Simulation summary

An Ir substitutional on Rh (IrRh) (site 2 of 2) in AgRh$_{5}$La$_{8}$ (space group I-4) (substitution level 1/10) was studied in PBEsol, where its substitutional energy equals -0.02 eV. Fe substituting for Pt (next to 8 Co, 2 Nb and 2 Ti) in Ti2NbCo6Pt3 (space group Pm) (1 in 6) was studied in r²SCAN+rVV10 (remark: doubtful: it includes the strain energy of another functional's geometry), where its substitutional energy equals -0.01 eV. A Zn substitutional on Ga (ZnGa) in GaZr$_{4}$C$_{2}$P (space group P-6m2) (substitution level 1/4) was studied in MACE-MPA-0 (machine-learned potential), where its substitutional energy equals 0.73 eV. Within PBEsol, an O substitutional on N (ON) (next to 2 Ti and 4 Zr) in TiZr$_{4}$HfN$_{6}$ (space group Pm) (substitution level 1/12) is found to have a substitutional energy of -1.56 eV. Within optB88-vdW, a Ge substitutional on Si (GeSi) in PtHfSi (space group Pnma) (substitution level 1/8) (remark: doubtful: it includes the strain energy of another functional's geometry) is found to have a substitutional energy of 0.62 eV. Within HSE06, an O substitutional on F (OF) (next to 1 Fe and 2 Mg) in FeMgF$_{4}$ (space group C2/c) (substitution level 1/16) (remark: doubtful: it includes the strain energy of another functional's geometry) is found to have a substitutional energy of 2.55 eV. Within OFR2, a Pb substitutional on Si (PbSi) (next to 4 Si and 4 Zr) in zirconium disilicide (space group C2/c) (substitution level 1/20) (remark: doubtful: it includes the strain energy of another functional's geometry) is found to have a substitutional energy of 1.41 eV. Rh substituting for Cu in T′-La2CuO4 (space group I4/mmm) (1 in 5) was studied in PBEsol, where its substitutional energy equals 0.63 eV. A Ta substitutional on Hf (TaHf) (next to 6 Te) in ZrHf$_{2}$SeTe$_{5}$ (space group P3m1) (substitution level 1/8) was studied in HSE06+D3(BJ) (remark: doubtful: it includes the strain energy of another functional's geometry), where its substitutional energy equals 1.99 eV. A Cd substitutional on Al (CdAl) in Al$_{2}$GaCu$_{9}$ (space group P4/mmm) (substitution level 1/8) was studied in r2SCAN, where its substitutional energy equals 1.07 eV. A Cd substitutional on In (CdIn) in a sheet of InGeS$_{3}$ (substitution level 1/8) was studied in TM (remark: doubtful: it includes the strain energy of another functional's geometry), where its substitutional energy equals 1.34 eV. Within r2SCAN, a Sn substitutional on vanadium (Sn$_{\mathrm{V}}$) in A15 V$_{3}$Ge (substitution level 1/24) is found to have a substitutional energy of 1.29 eV.